Calculated properties

We ran HSE06 on the (V_C–P_C) defect complex in 4H-silicon carbide (on the quasi-cubic site of C and the quasi-cubic site of C, net spin 0 μB at charge +3 and 1 μB at charge +2) (remark: the pair isn't bound at some charges; such values missed their lab check) and found that its ΔE_rel at q = +3, initial geometry q = +2 is 0.59 eV, its Huang–Rhys factor for lattice relaxation after the charge-state change +2 → +3, evaluated in charge state +3 is 14, its effective phonon energy ħΩ in charge state +3, along the +3/+2 configuration coordinate is 38 meV, its ΔE_rel at q = +2, initial geometry q = +3 is 0.56 eV, its Huang–Rhys factor for lattice relaxation after the charge-state change +3 → +2, evaluated in charge state +2 is 13 and its effective phonon energy ħΩ in charge state +2, along the +3/+2 configuration coordinate is 39 meV.

We ran r²SCAN on Ag on Si's site in alpha-quartz SiO2 (P3221) (net spin 1 μB at charge -2 and 0 μB at charge -3, in a metastable form at charge -3) (remark: an unsure charge correction; such values missed their lab check) and found that its ΔE_rel at q = -2, initial geometry q = -3 is 1.66 eV and its ΔE_rel at q = -3, initial geometry q = -2 is 1.26 eV.